First-principles data

[DFT-PBEsol] CSn2N4 in Pm (remark: doubtful: the gap is so narrow that the bands may be inverted): harmonic average of the effective mass of holes over crystal directions = 1.387 m_0
[PBE+D3(BJ)] MgCs4As2Cl12 in R-3m, No. 166: harmonic average of the effective mass of holes over crystal directions = 1.832 m_0
[DFT (r2SCAN)] Al2SeS, sheet: harmonic average of the effective mass of holes over crystal directions = 2.526 m_0
[DFT (LDA)] ScTeCl, sheet: harmonic average of the effective mass of holes over crystal directions = 1.511 m_0